{"formula": "triclinic C₈H₁₁NO₃S₂", "sg": "P-1, no. 2", "xc": "r2SCAN+rVV10", "m_h* (2° from a) [m_e]": 1.2, "m_h* (22° from b) [m_e]": 7.9}
{"formula": "Tl2RaS2", "sg": "R-3m", "xc": "r2SCAN+rVV10", "basal-plane hole effective mass [m_e]": 0.53, "c-axis hole mass m_h,c [m_e]": 0.35}
{"formula": "rhombohedral K₄NpPu₃O₈", "sg": "R-3m, no. 166", "xc": "DFT (r2SCAN)", "basal-plane hole effective mass [m_e]": 15}
{"formula": "Sr6CoRu2O12", "sg": "C2/m", "xc": "r2SCAN+U", "m_h* (∥ b) [m_e]": 2.3, "hole effective mass at 15° from the a* axis [m_e]": 20, "effective mass of holes at 15° to the c-axis [m_e]": 33}